{"compound": "monoclinic PtNi3Si4", "space_group": "Pm, no. 6", "system": "(001)-plane biaxial strain: -0.5%", "method": "LDA", "DOS within ~0.2 eV of E_F [states/eV per atom]": 0.294}